Computed values

tetragonal Ca2 Mg3 Y1 in P4/mmm, #123, (1 1 0) facet, 10.8-Å-thick slab by PBEsol → surface energy 0.8 J/m²
wurtzite boron phosphide, neutral vacancy on the boron sublattice, B-rich environment, 36 atoms per supercell by PBEsol (remark: doubtful) → formation energy 3.7 eV